DFT results

formula  system  theory  remark  result
methyl-terminated OSG (SiCOH) with Me/Si = 1.0 (Si22C22O33H66 cell)  one CO2 molecule, saddle point at a single cell's diffusion bottleneck, whose center is 1.25 Å from the closest atom of the guest-free glass, closest contact d(O–H) = 2.51 Å  r2SCAN+rVV10  the glass is a bond-switching model; the gas only turns or shifts at the saddle; one of the path's saddles is unconfirmed, so the barrier may be too low  rigid-host harmonic ω_max of the guest 2410 cm-1; 2nd highest harmonic normal-mode frequency of the gas species with the glass network fixed 1360 cm-1; harmonic wavenumber ν̃ of the 3rd highest guest mode in a rigid glass matrix 640 cm-1; ω_harm of the guest (4th highest mode, fixed host) 620 cm-1; ω_harm of the guest (5th highest mode, fixed host) 110 cm-1; ω_harm of the guest (6th highest mode, fixed host) 100 cm-1
amorphous SiO2 with one OH group to six Si (modelled as Si36O75H6)  one CO2 molecule, at one cell's lowest site, centred 2.85 Å from the nearest atom of the undisturbed glass, closest contact O to H 1.96 Å, at rest  r2SCAN+rVV10  the glass is a bond-switching model  rigid-host harmonic ω_max of the guest 2420 cm-1; 2nd highest harmonic normal-mode frequency of the gas species with the glass network fixed 1360 cm-1; harmonic wavenumber ν̃ of the 3rd highest guest mode in a rigid glass matrix 630 cm-1; ω_harm of the guest (4th highest mode, fixed host) 620 cm-1; ω_harm of the guest (5th highest mode, fixed host) 150 cm-1; ω_harm of the guest (6th highest mode, fixed host) 110 cm-1
densified a-SiO2  one HF molecule, single-cell bottleneck in a ring containing 6 silicon and 6 oxygen atoms, center-to-nearest-atom distance 1.8 Å in the pristine glass, closest approach 1.38 Å between H and O, evaluated at the transition state  r2SCAN+rVV10  the glass is a bond-switching model  rigid-host harmonic ω_max of the guest 3040 cm-1; 2nd highest harmonic normal-mode frequency of the gas species with the glass network fixed 1130 cm-1; harmonic wavenumber ν̃ of the 3rd highest guest mode in a rigid glass matrix 740 cm-1; ω_harm of the guest (4th highest mode, fixed host) 450 cm-1; ω_harm of the guest (5th highest mode, fixed host) 340 cm-1
Si40O40N18C10H14 model of amorphous SiOCN with 11 at.% hydrogen  one HF molecule, site of lowest insertion energy in one supercell, nearest atom of the unperturbed glass 1.89 Å from its center, tightest contact H–O 1.56 Å, thermal motion neglected  r2SCAN+rVV10  the glass is a bond-switching model; for the intact gas, which may also react with the glass  rigid-host harmonic ω_max of the guest 3130 cm-1; 2nd highest harmonic normal-mode frequency of the gas species with the glass network fixed 950 cm-1; harmonic wavenumber ν̃ of the 3rd highest guest mode in a rigid glass matrix 790 cm-1; ω_harm of the guest (4th highest mode, fixed host) 230 cm-1; ω_harm of the guest (5th highest mode, fixed host) 140 cm-1; ω_harm of the guest (6th highest mode, fixed host) 50 cm-1
amorphous ZrSiO4  one He atom, at one cell's lowest site, centred 2.56 Å from the nearest atom of the undisturbed glass, closest contact He to O 2.63 Å, at rest  r2SCAN+rVV10  a learned potential made the glass  rigid-host harmonic ω_max of the guest 260 cm-1; 2nd highest harmonic normal-mode frequency of the gas species with the glass network fixed 140 cm-1; harmonic wavenumber ν̃ of the 3rd highest guest mode in a rigid glass matrix 110 cm-1
BPSG oxide with atomic ratios B/Si = 3/14 and P/Si = 2/14 (simulation cell Si28B6P4O75)  one CH4 molecule, site of lowest insertion energy in one supercell, nearest atom of the unperturbed glass 2.88 Å from its center, tightest contact H–O 2.61 Å, thermal motion neglected  r2SCAN+rVV10  the glass is a bond-switching model  ω_harm of the guest (13th highest mode, fixed host) 150 cm-1; ω_harm of the guest (14th highest mode, fixed host) 140 cm-1; ω_harm of the guest (15th highest mode, fixed host) 90 cm-1
porous low-k organosilicate glass (SiCOH) with two methyl groups per three Si atoms (simulated as Si27C18O45H54)  one CO2 molecule, saddle point at a single cell's diffusion bottleneck, whose center is 2.39 Å from the closest atom of the guest-free glass, closest contact d(O–H) = 2.54 Å  r2SCAN+rVV10  the glass is a bond-switching model; the gas only turns or shifts at the saddle; a lower path may be missing; the top is approximate, as no saddle converged  rigid-host harmonic ω_max of the guest 2410 cm-1; 2nd highest harmonic normal-mode frequency of the gas species with the glass network fixed 1350 cm-1; harmonic wavenumber ν̃ of the 3rd highest guest mode in a rigid glass matrix 650 cm-1; ω_harm of the guest (4th highest mode, fixed host) 640 cm-1; ω_harm of the guest (5th highest mode, fixed host) 80 cm-1; ω_harm of the guest (6th highest mode, fixed host) 60 cm-1
hydrogenated a-SiC containing 42 atom % H (Si40C44H60 supercell)  one H2O molecule, lowest-energy interstitial site of one cell, centre 2.52 Å from the nearest pristine host atom, shortest nonbonded contact H···H 1.72 Å, static configuration  r2SCAN+rVV10  the glass is a bond-switching model  ω_harm of the guest (7th highest mode, fixed host) 150 cm-1; ω_harm of the guest (8th highest mode, fixed host) 90 cm-1; ω_harm of the guest (9th highest mode, fixed host) 50 cm-1
phosphosilicate glass (PSG) with P:Si = 1:8 (Si32P4O74 model)  one NO molecule, saddle point at the diffusion bottleneck in one simulation cell, ring of 9 Si + 1 P + 10 O, center 2.04 Å from the nearest unperturbed host atom, closest contact d(N–O) = 2.55 Å  r2SCAN+rVV10  the glass is a bond-switching model; the search can miss sites where the gas takes an electron or reacts  rigid-host harmonic ω_max of the guest 1940 cm-1; 2nd highest harmonic normal-mode frequency of the gas species with the glass network fixed 300 cm-1; harmonic wavenumber ν̃ of the 3rd highest guest mode in a rigid glass matrix 240 cm-1; ω_harm of the guest (4th highest mode, fixed host) 190 cm-1; ω_harm of the guest (5th highest mode, fixed host) 160 cm-1
a-HfSiO4  one triplet O2 molecule, lowest-energy interstitial site of one cell, centre 2.65 Å from the nearest pristine host atom, shortest nonbonded contact O···O 2.74 Å, static configuration  r2SCAN+rVV10  a learned potential made the glass; the search can miss sites where the gas takes an electron or reacts  rigid-host harmonic ω_max of the guest 1640 cm-1; 2nd highest harmonic normal-mode frequency of the gas species with the glass network fixed 170 cm-1; harmonic wavenumber ν̃ of the 3rd highest guest mode in a rigid glass matrix 170 cm-1; ω_harm of the guest (4th highest mode, fixed host) 130 cm-1; ω_harm of the guest (5th highest mode, fixed host) 100 cm-1; ω_harm of the guest (6th highest mode, fixed host) 70 cm-1
hydrogenated amorphous silicon nitride (SiN:H) with 20% H (modelled as Si44N62H26)  one N2 molecule, at one cell's lowest site, centred 2.1 Å from the nearest atom of the undisturbed glass, closest contact N to H 1.99 Å, at rest  r2SCAN+rVV10  the glass is a bond-switching model; for the intact gas, which may also react with the glass  rigid-host harmonic ω_max of the guest 2450 cm-1; 2nd highest harmonic normal-mode frequency of the gas species with the glass network fixed 270 cm-1; harmonic wavenumber ν̃ of the 3rd highest guest mode in a rigid glass matrix 250 cm-1; ω_harm of the guest (4th highest mode, fixed host) 160 cm-1; ω_harm of the guest (5th highest mode, fixed host) 140 cm-1; ω_harm of the guest (6th highest mode, fixed host) 80 cm-1
fluorosilicate glass (SiOF) with 7 atomic percent fluorine (model composition Si36F8O68)  one H2 molecule, single-cell bottleneck in a ring containing 7 silicon and 7 oxygen atoms, center-to-nearest-atom distance 2.06 Å in the pristine glass, closest approach 2.37 Å between H and O, evaluated at the transition state  r2SCAN+rVV10  the glass is a bond-switching model  rigid-host harmonic ω_max of the guest 4430 cm-1; 2nd highest harmonic normal-mode frequency of the gas species with the glass network fixed 630 cm-1; harmonic wavenumber ν̃ of the 3rd highest guest mode in a rigid glass matrix 390 cm-1; ω_harm of the guest (4th highest mode, fixed host) 350 cm-1; ω_harm of the guest (5th highest mode, fixed host) 130 cm-1